[hybrid DFT (HSE06)] monoclinic Cu2HgIn2S5 [Cm], (010)-oriented surface, 5.9 Å slab: theoretical band gap = 0.54 eV